Computed values

Q: What does PBEsol+DMFT give for CoFe$_3$Ni$_8$ [Fmmm]?
A: The largest long-lived d-shell local moment in the paramagnetic state is 2.432 Bohr magnetons and the max. d-shell μ$_{inst}$ is 2.695 Bohr magnetons.